First-principles data

rhombohedral LaAlO3 [R-3c], N on O's site, in the growth that favours it most; r2SCAN with HSE06 band edges (remark: further charges may be stable); formation energy with Fermi level at valence band top (charge +2): -0.30 eV; formation energy with Fermi level at valence band top (charge +1): 0.79 eV
ordered Ga$_{0.5}$Al$_{0.5}$Sb [P$\bar{4}$m2, #115], Al interstitial (Al$_{\mathrm{i}}$), growth conditions most conducive to defect formation; r2SCAN+rVV10 with HSE06 band edges (remark: further charges may be stable); formation energy with Fermi level at valence band top (charge +2): 1.89 eV; formation energy with Fermi level at valence band top (charge +1): 0.97 eV; formation energy with Fermi level at valence band top (charge 0): 2.06 eV
BaGe$_{4}$O$_{9}$ [P321, #150], La at the Ba position (LaBa), growth conditions most conducive to defect formation; r2SCAN with HSE06 band edges (remark: further charges may be stable; The perfect crystal gains by a distortion that a defect or a carrier set off in another calculation, so it is probably unstable at 0 K, and these numbers are for the undistorted form); formation energy with Fermi level at valence band top (charge +1): -2.62 eV
LuTaO4 [I41/a], interstitial O, in the growth that favours it most; r2SCAN with HSE06 band edges (remark: further charges may be stable); formation energy with Fermi level at valence band top (charge +2): 1.10 eV
Bi$_{2}$S$_{6}$O$_{21}$ [P$\bar{1}$, #2], O-site vacancy (VO), 2i, frac. coords. 0.23 0.7 0.03, growth conditions minimizing the defect's E$_{form}$; r2SCAN with HSE06 band edges (remark: further charges may be stable); formation energy with Fermi level at valence band top (charge +2): -2.58 eV
MgSc$_{2}$S$_{4}$ [Fd$\bar{3}$m, #227], Zr at the Sc position (ZrSc), growth conditions most conducive to defect formation; r2SCAN with HSE06 band edges (remark: further charges may be stable); formation energy with Fermi level at valence band top (charge -1): 3.09 eV
ordered Ge$_{0.75}$Si$_{0.25}$O$_{2}$ [P3$_{2}$21, #154], Sb at the Ge position (SbGe), 3a position, fractional coordinates 0.27, 0, 2/3, optimal growth conditions for forming this defect; r2SCAN with HSE06 band edges; formation energy with Fermi level at valence band top (charge +1): -1.88 eV; formation energy with Fermi level at valence band top (charge 0): 1.93 eV; formation energy with Fermi level at valence band top (charge -1): 5.84 eV
rhombohedral BaTiO$_{3}$ [R3m, #160], Al at the Ti position (AlTi), growth conditions most conducive to defect formation; r2SCAN with HSE06 band edges; formation energy with Fermi level at valence band top (charge +1): 0.96 eV; formation energy with Fermi level at valence band top (charge 0): 1.69 eV